## Ca2Rh4ZnAs3 [P-4m2]
r2SCAN results
reflectance at 450 nm: 50 %
reflectance at 550 nm: 53 %
reflectance at 633 nm: 58 %
reflectance at 650 nm: 58 %

## Ni4CuZn3 [R-3m]
r2SCAN results
reflectance at 450 nm: 44 %
reflectance at 550 nm: 58 %
reflectance at 633 nm: 63 %
reflectance at 650 nm: 64 %